Computed values

1. reaction of H3PO4 with Ga(OH)2(H2O)–AsH2 (model compound for GaAs) that cleaves the Ga–As linkage in aqueous solution, 4 extra explicit H2O, [etchant] = 1 M, incoming ligand coordinates to the metal first: ωB97M-V/SMD//B3LYP-D4 (remark: this method missed its lab check; includes the metal's uptake of water; the metal may hold too few waters) electronic energy of the reactant complex relative to the isolated reactants -100.2 kJ/mol, electronic energy of the first saddle point (Ga–O bond formation) measured from the separated reactants -64.6 kJ/mol, electronic energy of INT1 (scissile bond intact, new group other than water bound to the metal) relative to the isolated reactants -112.9 kJ/mol, ΔE_elec of transition state TS2 (2-fold H transfer) vs. separated reactants -22.9 kJ/mol, ΔE_elec (separated reactants → Int2, bond intact, new metal-bound group other than H2O) -67.7 kJ/mol, relative electronic energy of TS3 (Ga-As scission, separated reactants set to zero) -65.2 kJ/mol